Calculated properties

Te6TiVZr (Cm), on the lattice of HfZrVTe6 by DFT-HSE06 -> net magnetization 0.20 Bohr magnetons per atom
C3H9Br2IO (C2/c) by MACE-MPA-0 (machine-learned potential) -> E_form -0.39 eV atom⁻¹
Ti3TaAl2C2 (P-3m1) by vdW-DF2 -> average volume per atom 14.7 A^3/atom
CSe2 (P4_2/mnm), at 4 GPa by DFT (LDA) (remark: doubtful) -> harmonic mean of the directional hole effective masses 0.532 m₀
HgPb2Sr4 (R-3m) by DFT-PBEsol (remark: doubtful: the gap is so narrow that the bands may be crossed or inverted) -> calculated band-gap energy 0.06 eV
Fe6IrSi (R-3m), on the lattice of Fe6IrGa by DFT-HSE06 -> net magnetization 2.38 Bohr magnetons per atom
rock-salt NpSb by optB88-vdW -> net magnetization 1.99 Bohr magnetons per atom
KCd2Hg2Sb3 (R-3m) by PET-MAD-S 1.6 (machine-learned potential) -> E_form -0.18 eV atom⁻¹